Computed values

Within HSE06//r2SCAN+rVV10, the removal of one surface atom as CF(g) on diamond(100)-(2×1), with one H on each dimer atom, after replacing 7.9 H per nm² by F (1.01 nm² surface cell) (remark: not checked against measurements; an upper bound) is found to have a removal energy (at the easiest site found, with any ligands taken from the surface) of 9.43 eV. Within HSE06, an Y–Cl defect pair (Y_Zr–Cl_O) in baddeleyite (ZrO2) (charge +1, spin 1/2, on the O site with 3 Zr at a mean 2.09 Å, about C1 symmetry, nucleus: Zr with 7 O at 2.04 to 2.28 Å, 2.21 Å from the atom with the most spin) (remark: this charge is never the stable one; the isotropic part is numerically unsure by about 3 MHz; the isotropic part lacks core polarization) is found to have a principal ⁹¹Zr hyperfine value (smallest in size) of 7.47 MHz, a principal ⁹¹Zr hyperfine value (middle in size) of 8.08 MHz and a principal ⁹¹Zr hyperfine value (largest in size) of 9.26 MHz. A Zn–Si defect pair (Zn_Ga–Si_Ga) in beta-Ga2O3 [C2/m] (charge 0, at a 4-fold site of Ga, C1 symmetry, local vibrational mode: the highest of 4, mainly a stretch of O-Si) was studied in r2SCAN (remark: its lab check passed, but had no case like this), where its harmonic wavenumber equals 936 cm-1, its harmonic wavenumber (³⁰Si in place of ²⁸Si at the defect's Si) equals 924 cm-1 and its harmonic wavenumber (¹⁸O in place of ¹⁶O at an O 1.62 Å from the defect's Si) equals 908 cm-1. Within r2SCAN, a Sc–N defect pair (Sc_Mg–N_O) in MgO (charge 0, C4v symmetry, atom: the defect's N, with 1 Sc and 5 Mg as neighbours) is found to have a single-atom (Einstein) wavenumber (stiffest axis, with all other atoms held) of 678 cm-1, a single-atom (Einstein) wavenumber (middle axis, with all other atoms held) of 570 cm-1 and a single-atom (Einstein) wavenumber (softest axis, with all other atoms held) of 569 cm-1. Within TASK, F_i near the a-HfO2/a-InGaZn4O7 interface (3.3 Å into the amorphous InGaZn4O7 from interface 1, bonded to 1 In + 1 Zn at charge -1) (remark: one site in one model; shallow levels aren't counted; includes a wider rearrangement of the stack) is found to have a stable charge across the gap of amorphous InGaZn4O7 of -1 e. Within r2SCAN+rVV10 + harmonic transition-state theory on rescaled r2SCAN geometries and vibrations, N diffusing interstitially in VSi2 [P6222] (direction of highest diffusivity, in the (001) plane, exposed to N2 at 1 bar, treated as a dilute solid solution with no compound precipitation) (remark: not checked against measurements) is found to have a log10 of the permeability in atoms/(m s) (100 °C) of -15.6, a log10 of the permeability in atoms/(m s) (400 °C) of -0.9 and a log10 of the permeability in atoms/(m s) (800 °C) of 6.1. the reaction MoHCp2Cl* → MoCp2Cl* + H* on Mo(110) was studied in harmonic transition-state theory on rev-vdW-DF2 (remark: this method missed its lab check on barriers; an adsorbate's ring lies on the surface, and has nearly left its metal), where its log10 of the forward rate constant in s⁻¹ (200 °C) equals 11.3, its log10 of the forward rate constant in s⁻¹ (300 °C) equals 11.7, its log10 of the forward rate constant in s⁻¹ (400 °C) equals 11.9 and its log10 of the backward rate constant in s⁻¹ (300 °C, per site at unit coverages) equals 11.6. Within r2SCAN ΔSCF on r2SCAN+rVV10 geometries, a surface Hf atom (bonded to 4 O, and to 2 F of the adsorbate; 0.8 Å below the adsorbate-free surface's top heavy atom) beside intact adsorbed SiF4 on bare (001) surface of monoclinic HfO2 (at a coverage of 0.95/nm²) (remark: its lab check passed, but had no case like this; the surface is metastable, as it has a lower form; its calibration, in a metal, may not carry over; at best metastable, as a reacted form is lower; a bond of the surface opens; less sure for a transition metal in a compound) is found to have a core-level Hf 4f7/2 binding energy (from the vacuum level of the adsorbate-free surface, calibrated to one measured line) of 22.55 eV. Within r2SCAN+rVV10 on rescaled r2SCAN geometries, Ar trapped at a vacancy of N in ZrN [Fm-3m] (Ar with 6 Zr and 12 N neighbors) (remark: not checked against measurements; the small cell strains the interstitial, raising its energy) is found to have a binding energy of interstitial Ar to the vacancy (positive if they attract, without zero-point energy) of 4.44 eV and a binding energy of interstitial Ar to the vacancy (positive if they attract, with zero-point energy from r2SCAN) of 4.45 eV. A C–C defect pair (C_N–C_N) in BN [F-43m] (charge -1, spin 1/2, about C2v symmetry, nucleus: B with 2 N at 1.55 Å and 2 C at 1.62 Å, 1.62 Å from the atom with the most spin) was studied in r2SCAN on HSE06 geometries, where its quadrupole coupling eQVzz/h of ¹¹B equals -0.62 MHz and its net spin on the atom (in its Voronoi cell) equals 0.118 electrons. Within RPBE, B trapped at a vacancy in Fe [Im-3m] (ferromagnetic, B next to 14 Fe) is found to have a shortest B-Fe distance of 2.39 Å and a distance of B from the nearest ideal Fe site (a vacated one) of 0.00 Å. the reaction Co(Me-amd)2* + H* → Co(Me-amd)* + HMe-amd* on Co(0001) (HMe-amd: N,N'-dimethylacetamidine, Me-amd: N,N'-dimethylacetamidinate) was studied in optB88-vdW//rev-vdW-DF2 (remark: the same calculation in rev-vdW-DF2 missed its lab check), where its activation barrier from the separately adsorbed reactants equals 1.93 eV. Li on the Al site in AlN (total spin moment of 1 μB in the -1 charge state and 0 μB in the -2 charge state) was studied in r2SCAN (remark: such values missed their lab check), where its emission width at 0 K (electron capture at charge -1) equals 0.58 eV and its emission width at 0 K (hole capture at charge -2) equals 0.40 eV. Within ωB97X-D3(BJ), the gas-phase conversion of MoO(NH2)2Cl2 to MoO(NH2)3Cl via protonolysis by NH3 with release of HCl is found to have a transition-state entropy at 298 K and 1 bar (relative to the separated reactants, singlet path, step 1 of 2) of -155.1 J/(mol K) and a zero-point contribution to the transition-state enthalpy (relative to the separated reactants, singlet path, step 1 of 2) of 7.3 kJ/mol. As on the In site in InP (total spin moment of 1 μB in the +1 charge state and 0 μB in the 0 charge state) was studied in HISS (remark: such barriers missed their lab check, and real ones can be far lower), where its Marcus capture barrier (electron capture at charge +1) equals 0.19 eV, its classical capture barrier from the configuration-coordinate curves (hole capture at charge 0) equals 1.54 eV and its Marcus capture barrier (hole capture at charge 0) equals 1.04 eV. Within r2SCAN on r2SCAN+rVV10 geometries, a surface Ru atom (bonded to 9 Ru, and to Zn of the adsorbate; 0.1 Å above the adsorbate-free surface's top heavy atom; one of 2 alike) beside intact adsorbed ZnMe2 on adsorbate-free Ru(0001) (at a coverage of 0.99/nm²) (remark: at best metastable, as a reacted form is lower) is found to have a Bader charge of Ru (ground state) of -0.02 e and a Bader charge of Ru (with the core hole, counting its charge) of -0.29 e.